DFT results

r²SCAN+rVV10 with HSE06 band edges gives the point defect N_O in PdGeO₄ [No. 12] (4i site at (0.39, 0, 0.14), in equilibrium with the host's decomposition products) a formation energy with Fermi level at valence band top (charge +1) of 3.89 eV, a formation energy with Fermi level at valence band top (charge 0) of 4.31 eV and a formation energy with Fermi level at valence band top (charge -1) of 6.49 eV.
r²SCAN+rVV10 with HSE06 band edges predicts that the point defect Sᵢ in ordered CdSe₀.₇₅S₀.₂₅ [No. 31] (in the growth limit that most favours this defect) has a formation energy with Fermi level at valence band top (charge +2) of 1.20 eV, a formation energy with Fermi level at valence band top (charge +1) of 1.04 eV, a formation energy with Fermi level at valence band top (charge 0) of 1.43 eV, a formation energy with Fermi level at valence band top (charge -1) of 3.79 eV and a formation energy with Fermi level at valence band top (charge -2) of 5.36 eV.
r²SCAN with HSE06 band edges gives the point defect V_K in potassium triniobate [No. 63] (in the growth limit that most favours this defect) (remark: further charges may be stable) a formation energy with Fermi level at valence band top (charge +1) of 2.82 eV, a formation energy with Fermi level at valence band top (charge 0) of 2.84 eV and a formation energy with Fermi level at valence band top (charge -1) of 3.77 eV.
r²SCAN with HSE06 band edges predicts that S on Se's site in Cu2HgGeSeS3 [Cm] (in the growth that favours it most) has a formation energy with Fermi level at valence band top (charge 0) of -0.08 eV.